Computed values

Calculations on Ca2MgO6Rh in R-3, no. 148 with hybrid DFT (HSE06) (remark: not the ground state) yield a net magnetization of 0.1 μ_B/atom. With PET-MAD-S 1.6 (machine-learned potential), we obtain for AgAlCuPt in Pmmm, no. 47 (-0.8% (001) biaxial strain) an average volume per atom of 14 Å³/atom. With DFT (r2SCAN), we obtain for CuNiY in Pmma, no. 51 (+2% (100) biaxial strain) a longest center-to-vertex distance in the Y coordination polyhedron of 3.216 Å and a relative change in the (100) interplanar spacing of -2.416 %. With GAM, we obtain for Mn23C6 in Fm-3m (at 6 GPa) a density of states within about 0.4 eV of the Fermi energy of 1.211 states/eV per atom, a spin polarisation near the Fermi level of 17.74 % and a maximum local spin moment of 2.127 Bohr magnetons. Calculations on AlCuZr in Imma, no. 74 with DFT (r2SCAN) (remark: doubtful: two programs disagree under PBEsol) yield a density of states within about 0.2 eV of the Fermi energy of 0.519 states/eV per atom and a maximum local spin moment of 0.719 Bohr magnetons. With MACE-MPA-0+D3(BJ) (machine-learned potential), we obtain for SiH4 in I-43m an average volume per atom of 12 Å³/atom. With SCAN, we obtain for C6CrGe3Ta2 in P3m1, no. 156 (in the Ta2TiGe3C6 lattice) a net magnetization of 0.2 μ_B/atom. With DFT (r2SCAN), we obtain for Co8Nb2TaTi in P3m1, no. 156 (remark: doubtful) a formation energy per atom of -0.1 eV/atom. With DFT-PBEsol, we obtain for Ge4Pt in P3_121, no. 152 an average volume per atom of 18 Å³/atom. With hybrid DFT (HSE06), we obtain for NNiV3 in Pm-3m, no. 221 a calculated energy gap of 0.0 eV. Calculations on F3Pu in P6_3/m, no. 176 with DFT-PBEsol (remark: doubtful) yield a density of states within about 0.2 eV of the Fermi energy of 2.098 states/eV per atom and a spin polarisation near the Fermi level of 100 %. With rMS-RPBEl, we obtain for Cu3NiPt2 in Pmmm, no. 47 (remark: doubtful: it includes the strain energy of another functional's geometry) a formation energy per atom of -0.1 eV/atom.